First-principles data

Task: estimate the r2SCAN on HSE06 geometries result for a Si–La defect pair (Si(Hf)–La(Hf)) in monoclinic HfO2 (charge 0, spin 1/2, about C1 symmetry, nucleus: O with 1 Si at 1.74 Å, 1 Hf at 2.26 Å and 1 La at 2.60 Å, 2.1 Å from the atom with the most spin) (remark: a lower, rearranged state exists; in a test radical the isotropic part was over 25% off the all-electron value).
Answer: isotropic ¹⁷O hyperfine coupling a -92.6 MHz and axial ¹⁷O hyperfine coupling b (A∥ = a + 2b) -67.8 MHz

Q: What does PBEsol on HSE06 geometries give for a N–N defect pair (N(O)–N(O)) in monoclinic ZrO2 [P2_1/c, no. 14] (charge +1, spin 1/2, on the O site with 3 Zr at a mean 2.09 Å and the O site with 3 Zr at a mean 2.09 Å, about C1 symmetry, nucleus: O with 3 Zr at 2.06 to 2.12 Å, 2.74 Å from the atom with the most spin)?
A: The isotropic ¹⁷O hyperfine coupling a is -5.47 MHz, the axial ¹⁷O hyperfine coupling b (A∥ = a + 2b) is -3.44 MHz, the quadrupole coupling eQVzz/h of ¹⁷O is -0.67 MHz and the net spin on the atom (in its Voronoi cell) is 0.022 electrons.

Q: What does DD-PBE0 on HSE06 geometries give for a Mo-on-Al substitution in sapphire (Al2O3) (charge -1, spin 1, about C3 symmetry, nucleus: O with 4 Al at 1.85 to 1.98 Å, 3.8 Å from the atom with the most spin, mean of 3 alike)?
A: The isotropic ¹⁷O hyperfine coupling a is -0.89 MHz, the axial ¹⁷O hyperfine coupling b (A∥ = a + 2b) is -0.22 MHz, the quadrupole coupling eQVzz/h of ¹⁷O is 2.38 MHz and the net spin on the atom (in its Voronoi cell) is 0.001 electrons.

Q: What does DD-PBE0 on HSE06 geometries give for an Y–Ga defect pair (Y(Zr)–Ga(Hf)) in ordered Hf0.5Zr0.5O2 [Pc, no. 7] (polar orthorhombic phase, Hf and Zr in alternate (001) planes, charge -1, spin 1/2, about C1 symmetry, nucleus: O with 1 Hf at 2.04 Å, 1 Ga at 2.06 Å and 1 Zr at 2.19 Å, 2.58 Å from the atom with the most spin) (remark: this charge is never the stable one)?
A: The isotropic ¹⁷O hyperfine coupling a is -13.7 MHz, the axial ¹⁷O hyperfine coupling b (A∥ = a + 2b) is -13.6 MHz, the quadrupole coupling eQVzz/h of ¹⁷O is -2.07 MHz and the net spin on the atom (in its Voronoi cell) is 0.078 electrons.